r²SCAN+rVV10//rev-vdW-DF2 predicts that the reaction Ti(CH3CH(CH3)O)4* → Ti(CH3CH(CH3)O)3* + CH3CH(CH3)O* on Si/Ti-terminated C54-TiSi2(131) (axes a < b < c) (remark: the same calculation in rev-vdW-DF2 missed its lab check; the barrier may be too low, as DFT didn't follow the whole path) has a transition-state energy relative to the adsorbed reactant of 0.21 eV and a transition-state energy relative to the gas-phase reactant of -3.79 eV.
RPBE//rev-vdW-DF2 gives the reaction MoI* → Mo* + I* on Mo/Si-terminated tetragonal MoSi2(110) a transition-state energy relative to the adsorbed reactant of 0.70 eV.
RPBE//rev-vdW-DF2 gives the elementary step Hf(NH)F4* → HfF4* + NH* on HfN(100) with mixed Hf/N termination a transition-state energy relative to the adsorbed reactant of 2.41 eV.
optB88-vdW//rev-vdW-DF2 predicts that the reaction Si2Cl6* → SiCl2SiCl3* + Cl* on Si-terminated Mo3Si(110) precovered with 7.4 Cl per nm² (1.35 nm² cell) (remark: the same calculation in rev-vdW-DF2 missed its lab check on clean surfaces' barriers; the barrier may be too high, as the path starts above the reactants' lowest state; the layer rearranges into a higher form than its reference, and a lower one may exist) has a transition-state energy relative to the adsorbed reactant of 2.24 eV and a transition-state energy relative to the gas-phase reactant of 1.59 eV.
RPBE//rev-vdW-DF2 predicts that the reaction Ti(CH3CH(CH3)O)4* → Ti(CH3CH(CH3)O)3(CH3C(CH3)O)* + H* on Si/Ti-terminated Ti5Si3(0001) (remark: the program warned about an electronic state) has a transition-state energy relative to the adsorbed reactant of 1.09 eV and a transition-state energy relative to the gas-phase reactant of 0.14 eV.
r²SCAN+rVV10//rev-vdW-DF2 predicts that the reaction W(CH3)* → W* + CH3* on Si-terminated tetragonal WSi2(112) precovered with 4.8 CH per nm² (1.24 nm² cell) (remark: the same calculation in rev-vdW-DF2 missed its lab check on clean surfaces' barriers; the surface itself rearranges; only an estimate, as no saddle converged) has a transition-state energy relative to the adsorbed reactant of 1.56 eV and a change in apparent activation energy relative to the clean surface, both measured from the gas phase of 1.07 eV.
r²SCAN+rVV10//rev-vdW-DF2 gives C–O bond scission in adsorbed CO on NiSi2(111) (Si-terminated) with 15.6 extra Si atoms per nm² (1.15 nm² cell) (remark: the same calculation in rev-vdW-DF2 missed its lab check on clean surfaces' barriers; the barrier may be too high, as the path starts above the reactants' lowest state; the surface itself rearranges) a transition-state energy relative to the adsorbed reactant of 0.89 eV and a transition-state energy relative to the gas-phase reactant of 0.77 eV.
rev-vdW-DF2 predicts that the reaction Rh(hfac)(CO)2* → Rh(CO)2* + hfac* on Rh(111) precovered with 2.5 I per nm² (1.57 nm² cell, hfac: hexafluoroacetylacetonate) (remark: this method missed its lab check on clean surfaces' barriers; the barrier may be too high, as the path starts above the reactants' lowest state) has a transition-state energy relative to the adsorbed reactant of 1.06 eV and a transition-state energy relative to the gas-phase reactant of -2.22 eV.